Si nitride Si-N bond cleavage by HF2⁻ (Si(NH2)2(OH)-NHSiH3 cluster, aqueous phase), 3 additional explicit water molecules, 1 M etchant, associative mechanism | PBE0-D3(BJ)/SMD//B3LYP-D4 (remark: this method missed its lab check; the change with temperature is unreliable; probably overstates the barrier, as another protonated group would leave first; ωB97M-V's Si-N barriers are far below those from measured etch rates) | log10 of the pseudo-first-order Eyring rate constant per bond in s⁻¹ at 80 °C and 1 mol/L etchant: 1.7
w-AlN, In-for-Al substitution, charge 0, atom: Al with 4 N at 1.89 to 1.92 Å, 5.0 Å from the defect | r2SCAN ΔSCF (remark: such values missed their lab check, which had only other elements) | Al 2p core-level binding energy shift from the defect-free crystal: 0.08 eV | initial-state Al 2p binding-energy shift with respect to the pristine crystal: 0.09 eV | final-state term of the Al 2p CLS (referenced to the defect-free bulk): -0.01 eV
amorphous multicomponent oxide with In, Ga and Zn cations in a mole ratio of 2:1:2, O atom (bonded to 1 In and 2 Zn; 3.73 Å from the defect) at an O vacancy holding one H (charge -1; as H on metal; the missing O was bonded to 1 In, 1 Ga and 1 Zn; nearest metals Ga at 1.8 Å, Zn at 2.0 Å, In at 2.5 Å, Zn at 3.0 Å and Zn at 3.3 Å) | HSE06 on r2SCAN geometries (remark: such values missed their lab check; a learned potential made the glass; it may ionize in a larger cell; metals trap two of the electrons, and in HSE06 such forms are almost never as stable as charge +1; includes a lasting rearrangement of the glass) | ¹⁷O C_Q: 4.38 MHz
Si2Ta (P6222), vacancy-mediated Ge diffusion, Si-substitutional, in a pair with V_Si, rich limits at Δμ_i = 0 or zero vacancy formation energy, whichever is reached first, without other compounds | PBEsol on r2SCAN geometries (remark: the same calculation in r2SCAN missed its lab check; diffusion in real samples may be far faster) | activation energy for diffusion including vacancy formation in the tantalum-rich limit: 2.13 eV | activation energy for diffusion including vacancy formation in the silicon-rich limit: 3.01 eV
HfO2/In-terminated InAs(001), Hf atom (bonded to 7 O at 2.07 to 2.23 Å; 3.7 Å into the amorphous HfO2 from the interface) in a stack | PBEsol ΔSCF on HSE06 geometries (remark: atoms' shifts narrowly missed their lab check; one small model of the interface; the frozen core made Hf's shifts 21% too large in test molecules) | Hf 4f BE shift (reference: mean peak position inside the amorphous HfO2 film): 0.38 eV | initial-state shift ΔE_B of the Hf 4f level relative to its mean in the interior of the amorphous HfO2: 0.48 eV | final-state contribution to the Hf 4f core-level shift relative to the mean line inside the amorphous HfO2: -0.10 eV
hydroxylated α-cristobalite SiO2(101) (4.9 OH/nm², single silanols), etch step (*O)2SiF2 + HCOOH(g) → (*O)SiF2(OCHO) + *OH (HCOOH breaking the Si-O back bond; once the site has reacted with 1 HF), 1.63 nm² surface cell | r2SCAN+rVV10 | Si–O distance of the newly created bond at the product geometry: 1.64 Å | O–H distance of the newly created bond at the product geometry: 0.98 Å
atomic C adlayer on Si-terminated HfSi(210) (b < c < a), surface cell area 1.07 nm² | RPBE//rev-vdW-DF2 (remark: not checked against measurements; the surface itself rearranges; lies above a mixture of thinner and denser layers in rev-vdW-DF2) | average formation energy per adsorbate with respect to CH4 and H2 gases, 9.4 adsorbates/nm²: 2.58 eV
the reaction CH3NHCHCH2* → CH3NHCCH2* + H* on Ni(111) | RPBE//rev-vdW-DF2 | reaction barrier measured from the adsorbed reactant: 0.75 eV | saddle-point energy with respect to the gaseous reactant: 0.46 eV
zinc blende BP (F-43m), W interstitial | DFT-r2SCAN (remark: the spin is unsure; a lower state may be missing) | unpaired-spin count for q = +2: 0.0 | unpaired-spin count for q = +1: 1 | unpaired-spin count for q = 0: 0.0 | μ_W in the PAW sphere at defect charge state q = +1: 0.30 μ_B
the reaction Ir(C2H4)2Cp(g) + 23/2 H2(g) → Ir(s) + 9 CH4(g) | rev-vdW-DF2 (remark: this method missed its lab check, putting depositions too far uphill) | reaction energy from total electronic energies: -10.79 eV | ΔG_rxn (200 °C, each gas at 1 bar): -7.52 eV | ΔG_rxn (300 °C, each gas at 1 bar): -7.19 eV | ΔG_rxn (400 °C, each gas at 1 bar): -6.82 eV
gaseous HfCl(NH3), name: amminechlorohafnium | ωB97M-V//ωB97X-D3(BJ) (remark: spin-contaminated) | contribution of hafnium 5d atomic orbitals to the molecular orbital that loses an electron on vertical ionization: 86 % | contribution of hafnium 6s atomic orbitals to the molecular orbital that loses an electron on vertical ionization: 6 % | residual weight of the vertically ionized orbital after projecting out the occupied free-atom shells: 8 % | r.m.s. radius of the orbital that loses an electron on vertical ionisation: 1.5 Å
an adlayer of NH on Si-terminated NiSi2(111), 1.15 nm² cell | rev-vdW-DF2 (remark: the surface itself rearranges) | Φ at 12.2 adsorbates per nm²: 4.32 eV | adsorbate Bader charge, averaged over the adlayer, at 12.2 adsorbates/nm²: -1.38 e
parkerite-type Bi2Ni3Se2, r²SCAN geometry, cell setting with c < b < a | r2SCAN + SOC + Boltzmann transport with a constant mean free path (remark: the same calculation in r2SCAN missed its lab check) | low-field ordinary Hall constant at 295 K, averaged over field directions (positive if hole-like): -0.349 ×10⁻¹⁰ m³/C
AlN2Ti (I41/amd), W-for-Al substitution, alloy with an ordered atomic arrangement | RPBE on r2SCAN geometries (remark: not checked against measurements) | dissolution energy of W with elemental bulk W and Al as reference states: 1.44 eV
alpha-GaN, vacancy–F complex (V(Ga)–F(N)), charge 0, spin 1/2, about C1 symmetry, nucleus: N with 4 Ga at 1.95 to 1.96 Å, 2.98 Å from the atom with the most spin | r2SCAN on HSE06 geometries (remark: in a test radical the isotropic part was over 25% off the all-electron value) | ¹⁴N isotropic hyperfine coupling constant: 5.09 MHz | dipolar hyperfine coupling T of ¹⁴N (A∥ = A_iso + 2T): 2.34 MHz
wurtzite AlN with 16.7% B and 16.7% Y on the cation sublattice, zero stress, one Al32B8Y8N48 special quasirandom structure (SQS), single-domain | DFT-r2SCAN (remark: not checked against measurements) | stiffness matrix element C11: 253 GPa | stiffness matrix element C12: 109 GPa | stiffness matrix element C13: 110 GPa | stiffness matrix element C33: 282 GPa | stiffness matrix element C44: 97 GPa
hydrogen-passivated (2×1) reconstruction of the silicon (001) surface, outside the reaction site, reaction SiH2Cl* + H* → SiH2* + HCl(g) (elimination from an adsorbed fragment; the group's Cl leaves with the other site's H, and its Si atom bonds to that site) at neighbouring atoms of two dimers in one row (Ge-SiH2Cl and Ge-H), 2.36 nm² surface cell | r2SCAN+rVV10 | Si-Ge internuclear distance across the new bond in the optimized product structure: 2.45 Å
OH-terminated amorphous HfO2 (6.7 OH nm⁻²), reaction [C2H3O2]* + HfCp2Me2 → Me* + [C2H3O2]Hf(C5H5)2Me* (HfCp2Me2 = bis(cyclopentadienyl)dimethylhafnium) at a full inhibitor layer of acetic acid (bound by AcOH + OH* → C2H3O2* + H2O; 6.7 per nm²), 1.19 nm² supercell | r2SCAN+rVV10 (remark: not checked against measurements; from a constrained structure, not a true saddle; one patch of a glass that a learned potential made) | E_TS relative to the separated reactants: 1.07 eV | activation energy from the adsorbed state: 1.89 eV
amorphous InGaZnO4, In atom (neighbours O at 2.10, 2.14, 2.19, 2.21 and 2.25 Å; nearest metal In at 3.23 Å; 4.96 Å from the defect) at an O vacancy (charge +1; the missing O was bonded to 1 In, 1 Ga and 2 Zn; nearest metals Ga at 1.9 Å, Zn at 2.2 Å, Zn at 2.3 Å, In at 2.5 Å and Zn at 3.3 Å) | LAK on r2SCAN geometries (remark: not checked against measurements; a learned potential made the glass; it may ionize in a larger cell; the isotropic part lacks core polarization; this form is never the stable one in HSE06) | A_iso(¹¹⁵In): 209 MHz | principal ¹¹⁵In hyperfine coupling constant of least magnitude: 206 MHz | middle eigenvalue of the In-115 hyperfine matrix (ordered by magnitude): 206 MHz | largest-magnitude eigenvalue of the In-115 hyperfine matrix: 215 MHz
amorphous In-Ga-Zn oxide (In:Ga:Zn = 2:1:1), O atom (neighbours Ga at 1.91 Å (which has 5 O), In at 2.06 Å (5 O), In at 2.09 Å (5 O)), defect-free, quenched sample 1, 1 eV broadening, energy scale calibrated to ZnO's measured peak | r2SCAN with half a core hole (remark: not checked against measurements; a learned potential made the glass) | O K-edge XANES peak height (absolute cross section, peak 1 of 4): 1.10 Mb | absolute height of the 2nd of 4 peaks in the oxygen K-edge absorption spectrum: 0.89 Mb | O K-edge XANES peak cross-section (peak 3 of 4): 0.77 Mb | cross section at the 4th of 4 maxima in the O K-edge XANES: 0.48 Mb
gas-phase reaction In(OEt)3 → InH(OEt)2 + MeCHO | ωB97M(2)//PBE0-D3(BJ) (remark: not checked against measurements) | one-step enthalpic barrier at 298 K: 129.8 kJ mol⁻¹
near-surface H diffusion into the Si-terminated C54-TiSi2(111) slab, axes a < b < c, the most weakly bound atom of an adsorbed layer of 10.3 H atoms/nm² (7 per cell), with the others left on the surface, from its most stable site up to 2.15 Å deep to that 2.15 to 4.3 Å deep | BEEF-vdW on rescaled rev-vdW-DF2 geometries (remark: not checked against measurements; the clean surface is partly reconstructed; the shallow and deep sites lie at nearly one depth; the layer reconstructs the surface, and other reconstructions may be lower) | overall activation barrier E_a (not ZPE-corrected): 0.06 eV
NH2NH adsorbed on NH-precovered Ru(0001) with 5.9 NH per nm², surface cell area 1.02 nm² | optB88-vdW//rev-vdW-DF2 (remark: the same calculation in rev-vdW-DF2 missed its lab check on clean surfaces) | E_form using NH3 gas and H2 gas as references: 0.62 eV | adsorption energy difference from the bare surface (positive if weaker): 0.54 eV
gas-phase ion-pair formation e⁻ + Zr(MeCp)Me(OMe) → ZrMe(OMe)⁺ + MeCp⁻ + e⁻ | PBE0-D3(BJ)//ωB97X-D3(BJ) (remark: not checked against measurements) | 0 K thermochemical limit for the reaction: 8.84 eV